HSE06-D3(BJ)//r2SCAN+rVV10 gives the reaction Ru(PhEt)(Et-chd·H)* + H2 → RuH(PhEt)(Et-chd·H)* + H* (with that H on an atom that held the fragment) on amorphous TiO2 with 4.1 OH per nm², carrying the product of O-H* + Ru(PhEt)(Et-chd) → O-Ru(PhEt)(Et-chd·H)* (1.46 nm² cell) (remark: not checked against measurements; a lower path may exist; one patch of a glass that a learned potential made; the precursor's own reaction is doubtful) a reaction barrier from the adsorbed state of 1.08 eV and an E$_{TS}$ − E(separated reactants) of 0.96 eV.
r2SCAN + harmonic transition-state theory gives an O vacancy near the interface between monoclinic HfO$_2$(001) and amorphous SiO$_2$, HfO$_2$ on top (2.2 Å into the amorphous SiO2 from interface 1, total charge 0, reaction: among the atoms of Si-Si + a free H atom, a step that breaks Si-Si and Si-O and forms Si-H) (remark: one path at one site in one model; a more direct path may be much lower; only H's modes are counted; no tunnelling; not checked against measurements) a deuterium kinetic isotope effect (k$_H$/k$_D$) for the backward reaction at 125 °C of 4.3 and a deuterium kinetic isotope effect (k$_H$/k$_D$) for the backward reaction at 400 °C of 2.3.
HSE06 ΔSCF on r2SCAN+rVV10 geometries gives a C atom (bonded to 3 H and C) of intact adsorbed EtSH on fluorinated monoclinic HfO$_2$($\bar{1}$11) surface (18.3 F/nm²) (coverage 0.76 per nm²) (remark: not checked against measurements; the surface is metastable, as it has a lower form; a bond of the surface opens) a ΔE$_B$(C 1s) relative to C bonded to 3 H and C in C2H5SH(g) of 0.16 eV.
ωB97M-V/SMD//B3LYP-D4 gives the second transition state in the aqueous cleavage of the In-O bond of In(OH)F(H2O)-OIn(OH)2(H2O) (a cluster model of In2O3) by H2O2 (keeping its O-O bond) (3 further explicit waters, etchant at 1 mol/L, a path on which the metal first binds the new group; at this point: H transfer) a Wiberg bond index (WBI) for the In-O bond to the departing group of 0.36, a q$_{IAO}$(central In) of 1.59 e and an intrinsic atomic orbital (IAO) charge of the departing oxygen of -0.91 e.
r2SCAN+rVV10 + harmonic transition-state theory on rescaled r2SCAN geometries and vibrations predicts that B$_{i}$ migration in TaC [Fm$\bar{3}$m] (remark: not checked against measurements; most of the impurity would be trapped at vacancies, so a measured diffusivity would be lower) has a log10 of the diffusion coefficient in m²/s at 100 °C of -24.7, a log10 of the diffusion coefficient in m²/s at 400 °C of -16.7, a log10 of the diffusion coefficient in m²/s at 800 °C of -13.1, an activation energy for diffusion from the Arrhenius slope at 400 °C of 1.32 eV and a log₁₀ of the diffusivity prefactor in m²/s at 400 °C of -6.9.
RPBE predicts that Mo [Im$\bar{3}$m] (under a constant hydrostatic pressure of 4 GPa, in tension along [111], other stresses relaxed, stress and strain counted from the hydrostatic state) has a true stress at 1% tensile strain of 2.61 GPa, a true stress at 2.5% tensile strain of 6.22 GPa, a true stress at 5% tensile strain of 11.4 GPa, a true stress at 7.5% tensile strain of 15.7 GPa, a true stress at 10% tensile strain of 19.4 GPa and a true stress at 12.5% tensile strain of 22.1 GPa.
r2SCAN+rVV10//rev-vdW-DF2 gives CH$_3$CH$_2$CH(a) → CH$_3$CH$_2$C(a) + H(a) on the Si-terminated (10$\bar{1}$2) face of TaSi$_2$ (remark: the same calculation in rev-vdW-DF2 missed its lab check) an activation energy (E$_a$) relative to the adsorbed reactant state of 0.48 eV.
transition-state theory on HSE06-D3(BJ)//r2SCAN+rVV10 predicts that the reaction Si2H6(g) + H* → SiH3* + SiH4(g) (exchange with a surface group; the molecule's Si atom gives one of its own H atoms to the leaving group, and takes the surface's) at a surface Si atom on H-terminated Si(001)-(2×1) under −1.5% in-plane strain (2.29 nm² cell) (remark: not checked against measurements) has a log10 of the rate constant in s⁻¹ from the adsorbed state at 800 °C of 4.1 and a log10 of the rate constant in s⁻¹ from the adsorbed state at 1000 °C of 5.5.
r2SCAN+rVV10 gives Ag single atom on pristine 1T-phase PtS$_2$ monolayer, free-standing (where it lands) (remark: this method missed its lab check) a distance from the sheet's mid-plane of 2.95 Å.
ωB97M-V//ωB97X-D3(BJ) gives gaseous Ru(allyl)Br (name: (allyl)bromoruthenium) (remark: not checked against measurements) a vertical ionization energy of 8.23 eV, a vertical electron affinity EA_v of 1.68 eV, an electron affinity E(optimized neutral) − E(optimized anion) of 1.80 eV and a vertical photodetachment energy of the anion of 1.88 eV.
r2SCAN predicts that one additional F atom incorporated in an amorphous Ti$_{37}$Al$_{27}$C$_{36}$ matrix (in one cell, at the highest saddle of the easiest endless path, with nearby atoms Al 1.73, Ti 2.01, Al 2.54 Å away) (remark: a learned potential made the glass) has an imaginary vibrational frequency of F in the fixed host (lowest of three modes) of 141 cm⁻¹, a ν$_2$ of F (fixed host, ν$_1$ ≤ ν$_2$ ≤ ν$_3$) of 348 cm-1 and a highest of the three F vibrational frequencies with host atoms fixed of 540 cm-1.
rev-vdW-DF2 gives the reaction CH2CHCHCO* → CHCHCHCO* + H* on Ru(0001) (remark: this method missed its lab check) an activation energy (E$_a$) relative to the adsorbed reactant state of 0.39 eV and an E$_a$,app (from the gas-phase reactant) of -2.95 eV.